{"formula": "Y2Sc2Si2O", "sg": "I4/mmm", "xc": "r2SCAN", "reflectance (450 nm) [%]": 38, "reflectance (550 nm) [%]": 48, "reflectance (633 nm) [%]": 45, "reflectance (650 nm) [%]": 44}
{"formula": "ordered NiGe₀.₅Si₀.₅", "sg": "P2₁/m, monoclinic", "xc": "r2SCAN", "reflectance (450 nm) [%]": 48, "reflectance (550 nm) [%]": 54, "reflectance (633 nm) [%]": 54, "reflectance (650 nm) [%]": 53}